Simulation summary

| crystal | space group | method | remark | formation energy from the elements [eV per atom] |
|---|---|---|---|---|
| monoclinic Sc4Ga7Si | Cm | DFT (r2SCAN) | - | -0.45 |
| monoclinic In3AlNAs3 | Cm | PET-OMat-S (machine-learned potential) | - | -0.12 |
| NbTaC2 | P4mm | DFT (LDA) | doubtful: it includes the strain energy of another functional's geometry | -0.66 |
| cubic Mg4Cu3AgSb4 | P-43m | PET-OMAD-S (machine-learned potential) | - | -0.28 |
| AlGaTe5 | I-4 | SCAN+rVV10 | - | -0.29 |
| monoclinic Sr2Al2O5 | C2/m | hybrid DFT (HSE06) | - | -2.97 |
| monoclinic PdPt3Te4 | C2/m | DFT (r2SCAN) | - | -0.23 |
| triclinic Hf3Zr3C | P1 | DFT (PBEsol) | - | -0.24 |